First-principles data

Within r²SCAN+rVV10, the reaction Hf(NEtMe)4 → Hf(NEtMe)3* + NEtMe* (Hf(NEtMe)4 = tetrakis(ethylmethylamido)hafnium) at a full inhibitor layer of trimethoxy(propyl)silane (bound by Si(nPr)(OMe)3 → SiC6H15O3* + ½ H2; 1.9 per nm²) on bare ruthenium(0001) (1.57 nm² cell) (remark: the inhibitors move aside, over an unknown barrier) is found to have a Bader charge on the reacting Ru atom in the transition state of 0.19 e, a Bader charge on the reacting Hf atom in the transition state of 2.40 e and a Bader charge on the reacting N atom in the transition state of -1.07 e.